When Sc incorporated on the Ti sublattice (Sc_Ti) in Ti2Ir6B (space group Fm-3m) (substituted fraction x = 1/8) is calculated with DFT (PBEsol), the substitutional energy is -0.50 eV.